First-principles data

With r²SCAN, we obtain for Cr4IrRh3 (space group I4/mmm) (remark: doubtful: the cell and its end members may not have kept one structure) an E_mix (ref. CrRh and CrIr, both P4/mmm) of -4.955 meV atom⁻¹.